GLLB-SC predicts that Ta3NbO10 (space group Cm) (at 4 GPa) (remark: doubtful) has a CBM effective mass of 0.59 m_e. PBEsol predicts that Mg<sub>4</sub>Ta<sub>2</sub>O<sub>9</sub> (space group No. 147) has a CBM effective mass of 2.24 m_e. PBEsol predicts that CsBiSSe (space group No. 160) (+1.6% (0001) biaxial strain) has a CBM effective mass of 0.19 m_e. r²SCAN gives Cs<sub>3</sub>PO<sub>2</sub>S<sub>2</sub> (space group No. 44) a CBM effective mass of 0.45 m_e. LDA gives LiScSn<sub>2</sub>O<sub>6</sub> (space group No. 146) a CBM effective mass of 0.42 m_e. LDA gives ordered Cd<sub>0.5</sub>Zn<sub>0.5</sub>S (space group No. 156) (+1% (0001) biaxial strain) a CBM effective mass of 0.15 m_e. PBEsol predicts that SiAs<sub>2</sub>O<sub>7</sub> (space group No. 176) has a CBM effective mass of 0.56 m_e. r²SCAN predicts that Na<sub>4</sub>GaI<sub>5</sub> (space group No. 12) (remark: doubtful) has a CBM effective mass of 0.57 m_e. r²SCAN gives 2H-BaNiO3 (space group P63/mmc) (+1% biaxial strain in the (0001) plane) a CBM effective mass of 1.55 m_e. HISS predicts that C<sub>18</sub>H<sub>12</sub>N<sub>4</sub> (space group No. 2) (0.5 GPa) has a CBM effective mass of 1.43 m_e. LDA gives KPN2 (space group #227) a CBM effective mass of 0.48 m_e. rev-vdW-DF2 gives Ag2TiBr6 (space group R-3) (remark: doubtful) a CBM effective mass of 1.09 m_e. rVV10 predicts that CSe2 (space group P42/mnm) (remark: doubtful) has a CBM effective mass of 0.80 m_e. OFR2 gives Zn<sub>3</sub>Se<sub>2</sub>Te (space group No. 156) a CBM effective mass of 0.11 m_e. mTASK gives Ge<sub>3</sub>H<sub>12</sub>AlN (space group No. 160) a CBM effective mass of 0.85 m_e. r²SCAN gives platinum(IV) fluoride (PtF<sub>4</sub>) (space group No. 109) (remark: doubtful: the cell's symmetry or starting geometry may have kept it from a lower structure) a CBM effective mass of 4.89 m_e. TPSS predicts that Sc<sub>3</sub>Ga<sub>2</sub>Al<sub>3</sub>P<sub>8</sub> (space group No. 35) (+0.8% (001) biaxial strain) has a CBM effective mass of 0.36 m_e. r²SCAN+rVV10 predicts that BaAl<sub>2</sub>ZrO<sub>6</sub> (space group No. 14) (remark: doubtful) has a CBM effective mass of 0.94 m_e. Measurements on unstrained SiC (15R, R3m) find an electron mass of 1 m_e. PBEsol gives 15R-carborundum (space group No. 160) (uniaxially strained by +1.6% along [1-100]) a CBM effective mass of 0.34 m_e. vdW-DF-cx gives Tl<sub>4</sub>MnSnF<sub>12</sub> (space group No. 166) (6 GPa) a CBM effective mass of 7.00 m_e. r²SCAN+D3(BJ) gives xenon (Xe) (space group No. 225) a CBM effective mass of 0.40 m_e. PBEsol predicts that Rh<sub>4</sub>BiP<sub>3</sub>S<sub>4</sub> (space group No. 1) (42% unlike-species pairs, P1 ordering) has a CBM effective mass of 1.69 m_e. LDA gives TePCl (space group No. 156) a CBM effective mass of 0.18 m_e. r²SCAN gives Ba5As2OSe (space group P4/mmm) a CBM effective mass of 0.32 m_e.